Computed values

rev-vdW-DF2 gives the conversion of AlF* + H* to Al* + HF* over the molybdenum (110) surface (remark: this method missed its lab check) an activation barrier from reactants adsorbed at infinite separation of 2.41 eV. RPBE//rev-vdW-DF2 predicts that the reaction Ru(PhEt)* + O* → Ru* + cyclo[C(CH2CH3)CH(O)CHCHCHCH]* on Ru(10-15) (PhEt: ethylbenzene) (remark: the barrier may be too low, as DFT didn't follow the whole path; a much lower path may exist; only an estimate, as no saddle converged) has an activation barrier from reactants adsorbed at infinite separation of 2.61 eV.